Simulation summary

One H2 molecule in glassy SiO$_{2}$ (at the migration bottleneck of one glass model, inside a ring with 7 Si and 7 O members, centred 2.27 Å from the nearest atom before gas insertion, tightest contact 2.11 Å from guest H to host O) was studied in transition-state theory on r²SCAN+rVV10 (remark: not checked against measurements; a learned potential made the glass; uncertain by an order of magnitude or more), where its log₁₀ gas permeability in mol·m/(m²·s·Pa), that cell, dilute limit, 25 °C equals -19.6, its log₁₀ gas permeability in mol·m/(m²·s·Pa), that cell, dilute limit, 200 °C equals -17.1, its log₁₀ gas permeability in mol·m/(m²·s·Pa), that cell, dilute limit, 400 °C equals -15.7 and its log₁₀ gas permeability in mol·m/(m²·s·Pa), that cell, dilute limit, 900 °C equals -14.3.